DFT results

| crystal | symmetry | system | theory | remark | largest spin moment on one atom [μB] |
|---|---|---|---|---|---|
| KAt | Fm-3m | neutral H in an interstitial position (H_i), 32-atom host supercell | LDA | doubtful: differences from other cells or methods may come from unequal k-meshes, smearings or other settings | 0.270 |
| MnY2AsO8 | I-4m2 | - | HISS | - | 1.671 |